We ran PET-OMat-S (machine-learned potential) on Ti2W5 (C2/m) and found that its lowest zone-center optical phonon frequency (negative if imaginary) is 109.0 cm^-1. When SnTiS2Se2 (P-1) (on the lattice of SnSiS2Se2) is calculated with MS-PBEl, the density of states within about 0.2 eV of the Fermi energy is 0.195 states/eV per atom. We ran r2SCAN on In6AlGaPtO8 (F-43m) and found that its a-axis lattice constant is 9.990 Å, its density is 7.386 g/cm³ and its mean NN distance is 2.033 Å. When HgZn3S2Se2 (R3m) is calculated with HSE06, the theoretical band gap is 1.15 eV. We ran PBEsol on Y2AuMg (Fm-3m) and found that its volume is 23.8 Å³/atom. We ran r2SCAN on SrPtSn2Ge (I4mm) and found that its theoretical band gap is 0.00 eV. When Pb4SnS5 (R-3m) is calculated with vdW-DF2 (remark: doubtful: it includes the strain energy of another functional's geometry), the ΔE_f is -0.74 eV atom⁻¹. We ran WC on hcp Ta (remark: doubtful) and found that its mean Fermi velocity ⟨v_F⟩ is 4.627 10⁵ m/s. We ran SevenNet-l3i5 (machine-learned potential) on SrCu3InTe4 (Ama2) (remark: without LO-TO splitting) and found that its ω_max(Γ) is 176 cm^-1. We ran r2SCAN on BaLaPd2P2 (P-3m1) and found that its a-axis lattice constant is 4.243 Å, its unit-cell parameter c is 8.756 Å, its density is 6.702 g/cm³, its mean NN distance is 2.722 Å, its minimum first-shell distance around Ba is 3.378 Å and its longest Ba–X distance (X = first-shell neighbor) is 3.423 Å. We ran PBEsol on SrCd2Sb2 (P-3m1) (fixed SrCd2As2 cell) and found that its bulk elastic modulus is 87 GPa. When CS14 (R-3m) is calculated with rev-vdW-DF2, the theoretical band gap is 2.18 eV.